{"compound": "Cl on O's site in amorphous InGaZnO4 (cooled at 270 K/ps)", "system": "at an O site originally bonded to Ga at 1.90 Å, Ga at 2.04 Å, In at 2.12 Å, In at 2.30 Å", "method": "HISS", "remark": "a learned potential made the glass; not checked against measurements; one site in one model; includes a lasting rearrangement of the glass", "(−1/+1) charge transition level below the CBM [eV]": -0.51}